PBE predicts that rhombohedral Cd2AsCl (R3m, No. 160) ((0001)-plane biaxial strain: +2.4%) has a minimum optical phonon frequency ω_min at the Γ point (imaginary modes negative) of 18.55 cm^-1.

MACE-MPA-0 (machine-learned potential) gives SnGe2SiO8 (Imm2) (remark: without LO-TO splitting) a maximum zone-center phonon frequency (no LO-TO splitting) of 833 cm^-1.